First-principles data

ScHfZn2, (110) film, about 9 Å thick / optB88-vdW / calculated band gap 0.00 eV
GaAl7Co2Rh2Ir4 [#8], dopant pair: middle / r2SCAN / shortest distance between the two Ga atoms 4.109 Å
intermetallic In6Ga2Bi (100) surface [#12], 9.6 Å slab / HSE06 / work function 3.89 eV
intermetallic SrAu4ZnIn (100) surface [#119], 10.6 Å slab / HISS (remark: doubtful: it includes the strain energy of another functional's geometry) / surface energy 0.85 J/m2
Hf2TaS4Se2 [#8] / PET-OMat-S (machine-learned potential) (remark: doubtful: it includes the strain energy of another functional's geometry) / formation energy -1.16 eV/atom
tantalum bismuth oxide TaBi6O12 [#148], neutral He_i defect, 38-site supercell / r2SCAN (remark: doubtful: the cells may differ in a second way, such as a distortion that only some of them made, so their differences needn't come from the stated change) / largest shift of a host atom 0.691 Å
Pd3Ag8 [C2/m], (001) surface, 9.8 Å film / LDA / density of states within about 0.2 eV of the Fermi level 0.309 states/eV per atom
intermetallic RhCoCuAl3 (010) surface [#38], 6.2 Å slab / r2SCAN / mean distance to the nearest neighbour 2.464 Å / distance between the film's outermost nuclei 4.613 Å / shortest distance between two atoms 2.390 Å
luzonite Cu3AsS4 / GAM / density of states within about 0.4 eV of the Fermi level 0.191 states/eV per atom
PbSnSe2 [P4/nmm], (100) surface, 8.7 Å film / PBEsol / electron affinity 3.75 eV
In2BPAs2 (010) surface [#44], 7.8 Å slab / r2SCAN / work function 4.55 eV
intermetallic NiAu, (001) surface slab, ~14 Å thick, outermost Au replaced by Ag / LDA / density of states within about 0.2 eV of the Fermi level 1.092 states/eV per atom / spin polarisation near the Fermi level -53.38 % / largest spin moment on one atom 0.421 μB
strontium iridium tin antimonide SrIr2SnSb [#129] / rSCAN (remark: doubtful: it includes the strain energy of another functional's geometry) / formation energy -0.58 eV/atom
In2Al3P4Sb [R3m], (11-20) surface, 4.1 Å film / TASK / calculated smallest direct gap 2.892 eV
Ga5P4Sb [#82] / PET-OMAD-S+D3(BJ) (machine-learned potential) / volume 20.8 Å³/atom
SnHgCu2S2Se2 [#5], P_S defect, 1/8 substitution / r2SCAN+D3(BJ) / substitution energy 1.05 eV
Hf5S6Te4 [#156], Se_S defect (site 2 of 6), 1/18 substitution / r2SCAN+D3(BJ) (remark: doubtful: the average over energy may be far from the value at the Fermi level itself, and can even change the other way) / density of states within about 0.4 eV of the Fermi level 0.206 states/eV per atom
V3C2Si [#194], As_Si defect, 1/8 substitution / HSE06 (remark: doubtful: it includes the strain energy of another functional's geometry) / substitution energy 0.47 eV
Sn2HfS3Se3, ultrathin sheet / rVV10 / ionization potential 6.10 eV
InTa2Se2S2 [#44] / PBEsol / elastic Debye temperature 238.6 K
lithium aluminum gallium selenide Li4Al3GaSe8 [#119] / r2SCAN (remark: doubtful) / hole mass (harmonic mean over directions) 1.032 m_e
ZnBeGe2As4 [#121], Te_As defect, 1/16 substitution / SevenNet-l3i5 (machine-learned potential) / substitution energy 0.05 eV
lanthanum platinum aluminum silicide La2Pt4Al3Si [#115] / MN15-L / density of states within about 0.4 eV of the Fermi level 0.591 states/eV per atom
tungsten boride W3B [#63], (010)-oriented surface, 4.6 Å slab / PBEsol / work function 4.92 eV
intermetallic Sc4AgZn5 (110) surface [#123], 6.9 Å slab / HSE06 (remark: doubtful: it includes the strain energy of another functional's geometry) / surface energy 1.30 J/m2
lanthanum titanium germanide LaTiGe [#129], (100)-oriented surface, 10.3 Å slab / HSE12s / calculated band gap 0.00 eV
cadmium mercury telluride CdHgTe2 [#14], ultrathin sheet, number of layers: 1 / HSE06+D3(BJ) / calculated band gap 2.00 eV
YTi2Al4 [I4/mmm], neutral Ti vacancy, 28-atom cell / HSE06 / density of states within about 0.4 eV of the Fermi level 0.619 states/eV per atom
GaIn3P2Sb2 [#38] / PET-MAD-S 1.6+D3(BJ) (machine-learned potential) / volume 28.2 Å³/atom
intermetallic Fe2Ir5Ni2 [#12] / r2SCAN (remark: not the ground state) / density of states within about 0.2 eV of the Fermi level 0.953 states/eV per atom / spin polarisation near the Fermi level -1.56 % / largest spin moment on one atom 3.188 μB
Be2Zn4TeSe5 [Cm] / PBEsol / longitudinal speed of sound in a polycrystal 4.559 km/s / transverse speed of sound in a polycrystal 2.481 km/s / elastic Debye temperature 296.6 K
HfGeSi2O8 (100) surface [#35], 9.2 Å slab / r2SCAN / electron affinity 5.62 eV